r2SCAN gives La2Zr3Si4 in P21/c a formation energy of -0.86 eV/atom.
r²SCAN+rVV10 gives Rb₂AgSrI₅ in Cmc2₁, #36 a formation energy of -1.49 eV/atom.
r2SCAN predicts that FeRh₃Ir in P2₁/m, #11 has a formation energy of -0.08 eV/atom.
r2SCAN gives WMo₄Cr in P4/mmm, #123 a formation energy of 0.09 eV/atom.
r2SCAN predicts that K₂Li₂CeO₄ in C2/m, #12 has a formation energy of -2.40 eV/atom.
r²SCAN+U predicts that Na₂Co₂B₁₂O₂₁ in C2/c, #15 has a formation energy of -2.52 eV/atom.
r²SCAN+rVV10 predicts that AuGa₂Se₄ in P4̄2m, #111 has a formation energy of -0.42 eV/atom.
r²SCAN+U+rVV10 gives Np₂VCl₈ in C2/m, #12 a formation energy of -2.17 eV/atom.
r2SCAN gives YMnGe in Pnma, #62 a formation energy of -0.70 eV/atom.
r²SCAN+U gives RbKNp2Cl8 in P-1 a formation energy of -2.32 eV/atom.
r2SCAN predicts that Y3Fe2Ge4 in C2/m has a formation energy of -0.66 eV/atom.
r2SCAN predicts that Mn₂Pd₉Al in P4/mmm, #123 has a formation energy of -0.44 eV/atom.